With PW6B95-D3(BJ)//ωB97X-D3(BJ), we obtain for the product complex of the gas-phase ligand exchange RhF6 + Zn(C2H5)2 → Rh(C2H5)F5 + Zn(C2H5)F (quartet) (remark: not checked against measurements) an enthalpy at 298 K with respect to the infinitely separated reactants of -533.3 kJ mol⁻¹.